- InAl5PSb5 (space group P3m1, trigonal), same cell size and shape as InGa5PSb5: PET-OMat-S (machine-learned potential) elastic constant C44 23.42 GPa, Poisson's ratio (Hill average) 0.272, longitudinal speed of sound in a polycrystal 4.484 km/s, transverse speed of sound in a polycrystal 2.509 km/s, elastic Debye temperature 269.0 K